DFT results

[DFT-PBEsol] tetragonal scandium titanium nitride (ScTiN2) [P4mm]: mean atomic volume = 10 Å³/atom
[r2SCAN+D3(BJ)] In2SeTe, 2D sheet (remark: doubtful): E_vac − E_VBM = 5.6 eV